First-principles data

Task: estimate the B3LYP result for the (10-10) surface plane of Al3In3P3Sb2As [P31m] (6.3 Å film).
Answer: conduction band minimum below the vacuum level 4.03 eV

Task: estimate the DFT (PBEsol) result for ZrSc2As2S2 [Pmmm].
Answer: lattice parameter a 5.170 angstrom, b-axis length 5.268 angstrom and lattice constant c 5.301 angstrom